Calculated properties

| Formula | Case | Method | Remark | Number density of defects degrading the 300 K lattice thermal conductivity by 10% [per cm³] | Number density of defects degrading the 300 K lattice thermal conductivity by 50% [per cm³] |
|---|---|---|---|---|---|
| c-boron nitride | H substitutional on N (HN), neutral, H relaxed off the site | PBEsol (partly with r2SCAN force constants) + T-matrix and Boltzmann transport | the same calculation in r2SCAN missed its lab check; from a small supercell, whose images affect the defect strongly; rough, as a distortion around the defect is nearly unstable | 2e+18 | 3.3e+19 |